We ran LDA on r²SCAN+rVV10 geometries on a freestanding HfO2 membrane with (111) faces and 8 cation layers, derived from the polar oIII polymorph (Pca2_1) (polar axis [001], F-substituted surfaces, 4 O per 45 Å² on each face exchanged for 2 F apiece) (remark: not checked against measurements; includes the effect of the field from its faces' net charge) and found that its energy relative to the bulk monoclinic (P21/c) phase and free HF and H2O at 0 K is -105.8 meV per cation.